Simulation summary

When tetragonal aluminum tin telluride (Al2SnTe) in I-42d, no. 122 is calculated with r2SCAN's bands fitted to HSE06's (with spin-orbit coupling), the bandgap of the input band structure (HSE06 with SOC) is 1.40 eV.
When Ag2MgGeS4 in I-4 is calculated with r2SCAN's bands fitted to HSE06's (with spin-orbit coupling), the bandgap of the input band structure (HSE06 with SOC) is 2.45 eV.